{"compound": "Tl2SeI4", "space_group": "I4/mmm, no. 139", "system": "(1 0 1) slab, 17.6 Å film", "method": "HSE", "EA [eV]": 3.66}
{"compound": "ZnMg2O3", "space_group": "Cmc2_1, no. 36", "system": "(1 0 0) slab, 14.7 Å film", "method": "HSEsol", "EA [eV]": 2.45}
{"compound": "AlIn2N3", "space_group": "I-4m2, no. 119", "system": "(1 0 0) slab, 8.4 Å film", "method": "GGA-PBEsol", "EA [eV]": 4.71}
{"compound": "BiGdO4", "space_group": "P2_1/c, no. 14", "system": "(0 0 1) slab, 7.7 Å film", "method": "HSE", "EA [eV]": 5.14}